Computed values

Formula; Space group; System; Functional; Remark; Result
monoclinic La4BiAsSe2; #10; neutral Bi self-interstitial (Bi_i), supercell of 32 atoms; r2SCAN+SOC; -; electronic density of states near the Fermi level (within about 0.4 eV) 0.444 states/eV per atom
monoclinic TaMo(010); #12; 4.5 Å thin film; HSE06; doubtful: it includes the strain energy of another functional's geometry; surface energy per unit area 3.05 J/m2
FeSi-type RuSi; -; substitutional Re on the Ru site (ReRu), 1 out of 16; r²SCAN; -; "cell parameter a 4.711 Å; average of the 13 shortest interatomic distances from the doping site 2.703 Å; atomic volume change ΔΩ/Ω0 0.336 %"
Ge2Te; P21/m; -; SCAN+rVV10; -; V/N 27.4 Å^3/atom